Simulation summary

Task: estimate the HSE06 result for melt-quenched amorphous SrSiON (22.8 at.% Sr, 21.9 at.% Si, 33.2 at.% O and 22.2 at.% N) (remark: a learned potential made the glass).
Answer: computed gap with tail states 3.51 eV